Simulation summary

4H-carborundum, Ag interstitial (Ag_{i}) by DD-RSH-CAM => distance between Ag and its nearest neighbor C in the +2 charge state 1.94 angstrom, distance between Ag and its nearest neighbor C in the +1 charge state 1.95 angstrom